DFT-r2SCAN predicts that the recoil ejection of F from the surface of m-HfO₂(001), bare and reconstructed, then with O replaced by 2 F at 0.9 per nm² (momentum imparted along the outward normal to the topmost atom, F, held to the surface by 2 F-Hf bonds, 1.06 nm² surface cell at 0 K) (remark: not checked against measurements) has a frozen-atom removal energy (to take neutral F far away with every atom frozen) of 7.38 eV.
optB88-vdW//rev-vdW-DF2 predicts that the reaction PtCl2(CO)2* → PtCl2(CO)* + CO* on Si-terminated PtSi(011) (axes b < a < c) precovered with 3.8 N(CH3)2 per nm² (in-plane cell area 1.58 nm²) (remark: the same calculation in rev-vdW-DF2 missed its lab check on clean surfaces' barriers; any barrier to entering the layer is left out; DFT didn't follow the whole path) has an energy of the transition state relative to the gas-phase reactant of -0.66 eV.
DFT-r2SCAN predicts that an O atom (bonded to 3 In and 1 Zn; 2.77 Å from the defect) at interstitial H (charge -1; as H on metal; nearest metals Zn at 1.6 Å, In at 2.0 Å, Zn at 2.4 Å, Zn at 2.6 Å and Zn at 3.2 Å) in amorphous indium gallium zinc oxide with an atomic ratio of In:Ga:Zn = 5:1:6 (remark: such values missed their lab check; a learned potential made the glass; usually not the lowest form at this charge; includes a lasting rearrangement of the glass) has a quadrupole coupling C_Q of ¹⁷O of 2.90 MHz and a field-gradient asymmetry η of 0.15.
PBEsol on r2SCAN+rVV10 geometries gives a shorted capacitor of wurtzite Zn0.67Mg0.33O (0001) between Ti-ended TiB2(0001) electrodes (8 cation planes thick, ordered alloy with zigzag chains of the rarer cation, AlB2-type TiB2 strained to fit the film, single domain) (remark: the same calculation in r2SCAN+rVV10 missed its lab check; the electrode is strained by up to 7.3%; an interface reacted; carriers spilled into the film in r2SCAN+rVV10, so barriers and fields reflect a pinned band edge, not the interface; includes any change in the interface's bonding) a change in the electron barrier on polarization switching (pointing away from the electrode minus toward it) of -1.35 eV.
B3LYP-D4/C-PCM gives the second transition structure in the aqueous cleavage of the silicon-silicon bond of SiH₂(SiH₃)-SiH₃ (a cluster model of silicon) by water (6 further explicit waters, in pure water, direct path with no adduct; at this point: H transfer) a Si-Si distance (bond to the leaving group) of 4.084 Å and a magnitude of the imaginary frequency of 544 cm-1.
r2SCAN+rVV10 gives tetragonal (P42/nmc) HfO2 with Tb on 12.5% of the cation sites and compensating vacancies on 3.12% of the O sites (stress-free, one quasi-random Hf28Tb4O62 cell) (remark: the tetragonal cell is distorted, and is tetragonal only on average) a mean bond length of O of 2.154 Å.
ωB97M-V/SMD//B3LYP-D4 predicts that the aqueous oxidation of the Si-Ge bond of SiH2(GeH3)-GeH3 (a cluster model of SiGe) by HO2⁻ (2 further explicit waters, etchant at 1 mol/L, multistep oxidation) (remark: this method missed its lab check) has an electronic energy of the reactant complex relative to the separated reactants of -23.4 kJ/mol, an electronic energy of the first transition state relative to the separated reactants (Si-O forms) of -26.5 kJ/mol, an electronic energy of the intermediate relative to the separated reactants (adduct) of -43.3 kJ/mol, an electronic energy of the second transition state relative to the separated reactants (Ge-O forms, Si-Ge breaks, O-O breaks and H transfer) of -3.8 kJ/mol and an electronic energy of the product complex relative to the separated reactants of -469.5 kJ/mol.
ωB97M-V//ωB97X-D3(BJ) predicts that gaseous Mo(acac)3⁺ (cation of: tris(acetylacetonato)molybdenum) has a ground-state spin multiplicity of 3.
DD-PBE0 on HSE06 geometries predicts that a nearest-neighbor N_O–Hᵢ pair in α-quartz GeO₂ (No. 152) (+1 charge state, S = 1/2, symmetry close to C1) has a net spin on all the Ge atoms of -0.01 electrons, a net spin on all the H atoms of 0.05 electrons, a net spin on all the N atoms of 0.89 electrons and a net spin on all the O atoms of 0.08 electrons.
PBEsol on HSE06 geometries predicts that a nearest-neighbor Au_Si–Ga_Si pair in diamond cubic Si (charge 0, spin 1, about C3v symmetry, nucleus: Si with 4 Si at 2.35 to 2.36 Å, 7.72 Å from the atom with the most spin, mean of 6 alike) (remark: the ground state is unsure) has a net spin on the atom (in its Voronoi cell) of 0.015 electrons.
DFT-HSE06 predicts that Ag_Y in rhombohedral YOF (No. 166) (remark: the carriers may be the host's own; a charge may not be stable; a further charge may be stable) has a highest stable charge of 2 e.
r2SCAN ΔSCF on r2SCAN+rVV10 geometries predicts that an O atom (in a molecule with no bond to the surface; bonded to C and Si; accepting an H bond from O; one of 2 alike) of intact adsorbed SiMe2(OMe)2 on α-cristobalite SiO2(101) with 4.9 single silanols per nm² (coverage 0.61 per nm²) (remark: its lab check passed, but had no case like this) has a core-level O 1s binding energy (from the vacuum level of the adsorbate-free surface, calibrated to one measured line) of 538.17 eV, a core-level O 1s binding-energy shift (relative to the substrate's own line) of 0.20 eV, an initial-state part of the O 1s shift (relative to the substrate's own line) of 0.23 eV and a final-state (screening) part of the O 1s shift (relative to the substrate's own line) of -0.03 eV.
TASK predicts that an As vacancy near the interface of Al2O3 on Ga-terminated GaAs(001) (1.7 Å into the GaAs from interface 1, the upper cation-terminated (001) face of GaAs against Al2O3, at a site bonded to 4 Ga) (remark: one site in one model; the defect moves or rebonds away from this site; includes a wider rearrangement of the stack; not converged with the cell's size; the same calculation in HSE06 missed its lab check) has an effective correlation energy U (charge -1) of 0.29 eV and an effective correlation energy U (charge -2) of -0.39 eV.
harmonic transition-state theory on RPBE//rev-vdW-DF2 gives the reaction SiHCl3* → SiCl3* + H* on Ni/Si-terminated NiSi(111) precovered with 8.6 CO per nm² (1.16 nm² cell) (remark: the surface itself rearranges; may be too fast, as any rise to the separated fragments isn't counted) a log10 of the reaction probability per collision from the gas (300 °C, if the layer doesn't block it) of -33.2.
r2SCAN + one-dimensional multiphonon theory with HSE06 coupling gives As_In in zinc-blende InP (μ_tot(q = +2) = 0 μB, μ_tot(q = +1) = 1 μB) (remark: from an extrapolated curve; other routes probably dominate; such values missed their lab check badly, and real capture can be far faster) a direct multiphonon capture cross-section at 300 K (electron capture at charge +2) of 1.1e-15 cm².
r2SCAN with half a core hole predicts that an O atom (neighbours In at 2.00 Å (which has 4 O), In at 2.13 Å (6 O), In at 2.14 Å (6 O); 2.74 Å from the defect) at an O vacancy (charge +2; the missing O was bonded to 4 In; nearest metals In at 2.3 Å, In at 2.5 Å, In at 2.5 Å, In at 2.7 Å and In at 3.7 Å) in amorphous form of In₂O₃ (smeared by 1 eV, energy axis anchored to the peak position measured for ZnO) (remark: not checked against measurements; a learned potential made the glass) has a peak cross-section of the O K-edge absorption (1st of 6 peaks) of 0.97 Mb, a peak cross-section of the O K-edge absorption (2nd of 6 peaks) of 1.02 Mb, a peak cross-section of the O K-edge absorption (3rd of 6 peaks) of 0.63 Mb, a peak cross-section of the O K-edge absorption (4th of 6 peaks) of 0.60 Mb, a peak cross-section of the O K-edge absorption (5th of 6 peaks) of 0.54 Mb and a peak cross-section of the O K-edge absorption (6th of 6 peaks) of 0.50 Mb.